Simulation summary

Task: estimate the MACE-MPA-0 (machine-learned potential) result for La2Hf2O5Se2 (space group I4/mmm).
Answer: minimum optical phonon frequency ω_min at the Γ point (imaginary modes negative) 40.20 1/cm

Q: What does r²SCAN+rVV10 give for ordered Mg0.5Cd0.5S0.75Te0.25 (space group R3m) (remark: doubtful: it includes the strain energy of another functional's geometry)?
A: The ΔHf is -1.06 eV per atom.

Task: estimate the DFT (PBEsol) result for Cs2Al2P2S (space group C2/m).
Answer: atomic volume 27.1 A^3/atom

Q: What does HISS give for a (100) film of BaCdBiF (about 9 Å thick (on the ordered crystal's own axes), with As for the outermost Bi)?
A: The calculated Eg is 1.15 eV.

Task: estimate the hybrid DFT (HSE06) result for the (010) facet of Ca2NiC2 (space group P-3m1) (film thickness 4.4 Å).
Answer: calculated Eg 0.00 eV

Task: estimate the HSEsol result for ScInS2 (space group P63/mmc).
Answer: me* 0.40 mₑ

Task: estimate the hybrid DFT (HSE06) result for the (100) facet of BaPdO3 (space group C2/m) (film thickness 9.7 Å).
Answer: mean NN distance 2.128 Å, z_max − z_min of the slab's atomic positions 7.950 Å and shortest interatomic distance 1.979 Å

Task: estimate the hybrid DFT (HSE06) result for CsSnS3 (space group P-1).
Answer: lattice parameter a 6.793 Å, b lattice parameter 7.917 Å, unit-cell parameter c 7.621 Å, calculated density 3.477 g/cm3, mean NN distance 2.576 Å and shortest interatomic distance 2.088 Å
As measured, CsSnS3 (P-1) has a density of 3.78 g/cm³ (triclinic, single crystal, X-ray density).

Task: estimate the HISS result for the (110) facet of Tl2Cu2SnSe4 (space group Fmm2) (film thickness 16.0 Å).
Answer: ionization potential (IP) 6.17 eV

Task: estimate the DFT (r2SCAN) result for the (100) facet of BaScSi (space group P4/nmm) (film thickness 9.5 Å).
Answer: density of states N(E) averaged over approximately EF ± 0.2 eV 1.178 states/eV per atom

Task: estimate the rigid-ion Morse (force field) result for ordered Mg0.25Zn0.75O (space group C2/m).
Answer: atomic volume 12.3 A^3/atom

Q: What does DFT (LDA) give for substitutional Mg on the Ag site in IrAgCu6 (space group P4/mmm) (site fraction 1/4)?
A: The density of states N(E) averaged over approximately EF ± 0.4 eV is 0.548 states/eV per atom.

Q: What does DFT (r2SCAN) give for B82-Zr2Al?
A: The atomic volume is 20.6 A^3/atom.

Q: What does DFT (PBEsol) give for Mg6Cd9Bi2Se13 (space group P1) (near configuration) (remark: doubtful: the reference from which the result counts may be unsound)?
A: The pair interaction energy (negative = attractive) is -1.027 eV.

Q: What does MS2 give for substitutional As on the P site (6-fold site) in MgFe6P4 (space group P-6m2) (site fraction 1/12)?
A: The density of states N(E) averaged over approximately EF ± 0.4 eV is 0.648 states/eV per atom.

Q: What does DFT (r2SCAN) give for the (11-20) facet of RhCu2Al3 (space group P-3m1) (film thickness 4.2 Å)?
A: The surface energy σ is 1.47 J m⁻².

Task: estimate the DFT (r2SCAN) result for substitutional Ni on the Zr site in zircon (ZrSiO4) (site fraction 1/6).
Answer: substitution energy 12.98 eV

Q: What does hybrid DFT (HSE06) give for substitutional Bi on the Al site in B8 aluminum arsenide (site fraction 1/18) (remark: doubtful)?
A: The density of states N(E) averaged over approximately EF ± 0.4 eV is 0.156 states/eV per atom.

Q: What does PET-OMat-S (machine-learned potential) give for a neutral Ba monovacancy in BaFeRhP2 (space group I-4m2) (25-atom cell, μi = μi(pure element))?
A: The energy of formation is 2.31 eV.

Task: estimate the r²SCAN+SOC result for a neutral Ba monovacancy in Ba2Ag3Al4Sn (space group P-4m2) (30 atoms/cell).
Answer: density of states N(E) averaged over approximately EF ± 0.4 eV 0.510 states/eV per atom

Q: What does hybrid DFT (HSE06) give for Au2CuSn3 (space group Cmcm)?
A: The calculated Eg is 0.00 eV.

Q: What does DFT (PBEsol) give for S substituting for Se (next to 2 Sn and 1 V) in a sheet of VSnSe4 (12.5% S)?
A: The E_vac − EF is 5.45 eV.

Task: estimate the HSE06+D3(BJ) result for an isolated sheet of PtNiS4 (space group P2/m) (2 monolayers).
Answer: ionization potential (IP) 6.10 eV

Q: What does HISS give for the (110) facet of lithium aluminum telluride (LiAlTe2) (space group I-42d) (film thickness 20.2 Å)?
A: The EA is 3.32 eV.

Q: What does r²SCAN+rVV10 give for the (010) facet of ordered Ga1.5Al0.5Se0.5Te2.5 (space group Cm) (film thickness 4.1 Å)?
A: The calculated minimum direct energy gap is 1.859 eV.

Task: estimate the MS1 result for MnRhAs (space group P63mc).
Answer: magnetic moment per atom 1.19 μB per atom

Q: What does DFT (PBEsol) give for the (101) surface of CoAu5 (space group P4/mmm) (11.1 Å film)?
A: The density of states N(E) averaged over approximately EF ± 0.2 eV is 0.693 states/eV per atom, the DOS spin polarization near EF is -49.63 % and the highest spin magnetic moment among all atomic sites is 1.907 Bohr magnetons.

Task: estimate the hybrid DFT (HSE06) result for the (100) facet of Hf5CN4 (space group C2/m) (film thickness 13.9 Å).
Answer: density of states N(E) averaged over approximately EF ± 0.2 eV 0.208 states/eV per atom

Q: What does HSEsol give for BaZnCdGa2 (space group C2)?
A: The calculated Eg is 0.00 eV.

Q: What does hybrid DFT (HSE06) give for a neutral Ti-on-Ta antisite defect (8-fold site) in MgTiTa2O8 (space group C2) (24-atom cell, μi = μi(pure element)) (remark: doubtful: it includes the strain energy of another functional's geometry)?
A: The energy of formation is 3.11 eV.

Q: What does r²SCAN+D3(BJ) give for an isolated sheet of Hf2TiSnS8 (space group C2/m) (1 ML)?
A: The ΔHf is -1.38 eV per atom.

Q: What does r²SCAN-L give for Sc2AgCd (space group Pmma)?
A: The calculated Eg is 0.00 eV.